With HSE, we obtain for Na2P2Si (No. 72) a volume of 21.9 Å³ per atom. With r²SCAN, we obtain for O4PbSc2 (No. 62) a volume of 12.8 Å³ per atom. With r²SCAN+U, we obtain for B4FeO7 (No. 43) a volume of 7.7 Å³ per atom. With r²SCAN+rVV10, we obtain for In9LiS12Se4Sn (No. 25) a volume of 24.0 Å³ per atom. Calculations on Ag2AlS4Tl (No. 82) with r²SCAN+rVV10 yield a volume of 23.0 Å³ per atom. Calculations on Al19Ir8Li9 (No. 162) with r²SCAN yield a volume of 13.7 Å³ per atom. Calculations on Cd3I5 (No. 164) with r²SCAN+rVV10 yield a volume of 36.1 Å³ per atom. With r²SCAN+U, we obtain for Ca8Mo7NbO32 (No. 81) a volume of 12.9 Å³ per atom. With r²SCAN0, we obtain for Al16Hf7SiO40 (Pmm2) a volume of 10.8 Å³ per atom. Calculations on BrGdS (No. 59) with r²SCAN+rVV10 yield a volume of 29.7 Å³ per atom. With r²SCAN+rVV10, we obtain for CsN5ScZr3 (No. 160) a volume of 13.9 Å³ per atom. With r²SCAN, we obtain for Al2Ca3O12Te2 (No. 142) a volume of 12.7 Å³ per atom. With r²SCAN, we obtain for C2MoTi (No. 141) a volume of 10.2 Å³ per atom. With r²SCAN, we obtain for Al4As2CsIr10Zn4 (No. 123) a volume of 16.1 Å³ per atom. With r²SCAN+rVV10, we obtain for AgGaTeS (Cc) a volume of 25.3 Å³ per atom. With r²SCAN+rVV10, we obtain for AgAu3Bi2 (R-3m) a volume of 21.2 Å³ per atom. With r²SCAN+rVV10, we obtain for Cu2Se3Si (No. 9) a volume of 20.4 Å³ per atom. With r²SCAN, we obtain for As2IrLaNi (No. 129) a volume of 17.6 Å³ per atom. With r²SCAN, we obtain for AlSiY2 (No. 11) a volume of 23.5 Å³ per atom. With r²SCAN, we obtain for Al10Ca2Ga4O32Sr10Te (No. 82) a volume of 16.0 Å³ per atom. Calculations on Al2Ge5O13 (No. 2) with r²SCAN+rVV10 yield a volume of 9.0 Å³ per atom. Calculations on AuCu11La12O36 (No. 2) with r²SCAN yield a volume of 11.7 Å³ per atom. Calculations on CdZn19Sn20N40 (P-4) with HSE yield a volume of 13.5 Å³ per atom. Calculations on O13Si4V2 (No. 5) with r²SCANh yield a volume of 14.7 Å³ per atom. Calculations on Cu3O4Y (No. 223) with r²SCAN yield a volume of 10.9 Å³ per atom. Calculations on O7Sb2Si2 (No. 2) with r²SCAN yield a volume of 14.2 Å³ per atom. Calculations on BaCaPd4Si4 (No. 51) with r²SCAN yield a volume of 19.1 Å³ per atom. Calculations on SSc3Si2 (No. 59) with r²SCAN yield a volume of 18.0 Å³ per atom. With r²SCAN, we obtain for AsGa36N35 (No. 156) a volume of 11.6 Å³ per atom. With HSE, we obtain for BeO4Rh2 (No. 62) a volume of 9.9 Å³ per atom. Calculations on HfMoOsV3 (No. 160) with r²SCAN yield a volume of 15.2 Å³ per atom. With r²SCAN, we obtain for K3NaLa4O8 (R3m) a volume of 18.4 Å³ per atom.